Calculated properties

Q: What does DFT-r2SCAN give for RbEuBeF₆ (P2₁/m, monoclinic)?
A: The energy of formation is -3.67 eV per atom.

Q: What does r²SCAN+rVV10 shifted to the HSE06 gap give for SiSb (C2/m, monoclinic)?
A: The refractive index at 589 nm (at 12° from a) is 4.21, the refractive index at 589 nm (at 27° from c) is 4.32 and the refractive index at 589 nm (along b) is 4.52.

Task: estimate the r²SCAN+U result for NaHg₂UCl₆ (Fm-3m, cubic).
Answer: calculated least direct gap 0.76 eV and calculated band gap with spin-orbit coupling 0.59 eV

Task: estimate the r²SCAN+rVV10 result for Cs₂AgNbSe₄ (Fddd, orthorhombic).
Answer: electrons per atom (filled shells, Cs 5p) 6.0, band centre from the valence band top (filled shells, Cs 5p) -7.94 eV, electrons per atom (filled shells, Ag 4d) 9.8, band centre from the valence band top (filled shells, Ag 4d) -3.56 eV, electrons per atom (filled shells, Nb 4d) 4.0 and electrons per atom (filled shells, Se 4p) 4.7

Q: What does DFT-HSE06 give for C₃H₈CuN₂O₄ (P2₁/c, monoclinic)?
A: The calculated band gap is 4.05 eV.

Q: What does DFT-r2SCAN give for LuCo₄B₄ (P4₂/nmc, tetragonal) (remark: metallic, and in good metals electrons carry most of the heat)?
A: The bulk over shear modulus is 2.09, the longitudinal sound speed is 6.68 km/s, the transverse sound speed is 3.61 km/s, the mean sound speed is 4.03 km/s, the Debye temperature is 568 K and the minimum lattice thermal conductivity is 1.7 W/(m K).

Task: estimate the r²SCAN+U result for FeZr₃F₁₅ (R-3c, rhombohedral).
Answer: magnetisation 0.26 T

Task: estimate the DFT-r2SCAN result for Sr₂Zn₂Ga₃ (C2/m, monoclinic).
Answer: absorption of a small sphere in water (400 to 700 nm) 18 μm²/μm³ and absorption of a small sphere in water (700 to 1350 nm) 6.2 μm²/μm³

Q: What does r²SCAN+U give for MgTiV(PO₄)₃ (Cc, monoclinic)?
A: The magnetisation is 0.11 T.

Q: What does DFT-r2SCAN give for Sr₄Cu₂Fe₃O₈Se₂ (I4/mmm, tetragonal)?
A: The mean Bader charge (Sr) is 1.59 e, the mean Bader charge (Cu) is 0.40 e, the mean Bader charge (Fe) is 1.76 e, the mean Bader charge (O) is -1.31 e and the mean Bader charge (Se) is -0.96 e.

Q: What does r²SCAN+U give for Ba₂LuNpO₆ (Fm-3m, cubic)?
A: The sizes of spin moments (with spin-orbit coupling, Np) is 1.70 μB.

Q: What does DFT-r2SCAN give for Ca2BiSbO6 (R3)?
A: The electron density of states mass is 1.5 m_e, the effective density of conduction states at 300 K is 4.5e+19 per cm³, the distance to the next conduction band is 1.52 eV, the hole mass is 2.2 m_e, the hole density of states mass is 6.9 m_e and the effective density of valence states at 300 K is 4.5e+20 per cm³.

Task: estimate the DFT-r2SCAN result for Ta₄Nb₅Pd (P4/mmm, tetragonal).
Answer: interband ε2 (3 eV) 16 and interband ε2 (5 eV) 16

Q: What does r²SCAN shifted to the HSE06 gap give for Dy2SnS5 (Pbam)?
A: The refractive index at long wavelengths is 2.89, the electronic permittivity is 8.35, the refractive index at 589 nm is 3.26, the birefringence at long wavelengths is 0.110, the birefringence at 589 nm is 0.228 and the onset of direct absorption at 1 per μm is 1.56 eV.

Q: What does DFT-r2SCAN give for ScCoZn (Imma, orthorhombic)?
A: The calculated band gap is 0.00 eV.

Task: estimate the DFT-r2SCAN result for TaNi4P2 (P42/mnm).
Answer: calculated band gap with spin-orbit coupling 0.00 eV